Calculations on an O atom (neighbours In at 2.07 Å (which has 6 O), In at 2.10 Å (5 O), In at 2.12 Å (5 O); 2.43 Å from the defect) at an O vacancy (charge +2; the missing O was bonded to 2 In, 1 Ga and 1 Zn; nearest metals Zn at 2.2 Å, In at 2.5 Å, In at 2.6 Å, Ga at 3.0 Å and Ga at 3.3 Å) in InGaZnO4 (amorphous, low density, 5.53 g/cm³) with r2SCAN meta-GGA (remark: such values missed their lab check; a learned potential made the glass; includes a lasting rearrangement of the glass) yield a ¹⁷O C_Q of 3.38 MHz and an EFG asymmetry parameter η of 0.54.